{"compound": "W2Mo2Se5Te3", "space_group": "P3m1, trigonal", "method": "mTASK", "CBM effective mass [m_e]": 0.90}
{"compound": "Sn2ReMoS8", "space_group": "P3m1, trigonal", "method": "rVV10", "remark": "doubtful: differences from other cells or methods may come from unequal k-meshes, smearings or other settings", "frequency of the lowest Γ-point optical mode (negative values denote imaginary frequencies) [1/cm]": -43.51}
{"compound": "ordered GaTe0.25S0.75", "space_group": "P3m1, trigonal", "system": "-2.25% biaxial strain in the (0001) plane, other dimensions held", "method": "r²SCAN+rVV10", "strain-induced change in total energy [meV per atom]": 11.64, "⟨σ∥⟩ (tension positive) [GPa]": -3.632}
{"compound": "chalcopyrite AgGaS2", "space_group": "I-42d", "system": "-4.5% biaxial strain in the (001) plane", "method": "r2SCAN", "strain perpendicular to the (001) plane [%]": 6.563}